Simulation summary

Crystal & Space group & Functional & Result \\
\hline
NaAgHgCl4 & Imma & r²SCAN+rVV10 & volume 23 Å³ per atom \\
Ta2W & Cmcm & DFT-r2SCAN & states at the Fermi level 0.82 per eV per atom \\